- orthorhombic Ti$_3$SrBa$_2$O$_9$ [#25], ε_[001] = -1.2%, uniaxial: SevenNet-l3i5+D3(BJ) (machine-learned potential) strain energy 0.592 meV per atom, σ (uniaxial, tension positive) -1.324 GPa
- YScIn2N4 [Cm], +2% biaxial strain in the (100) plane, other dimensions held: PET-MAD-S 1.6 (machine-learned potential) strain energy 13.42 meV per atom, mean in-plane stress (negative in compression) 7.959 GPa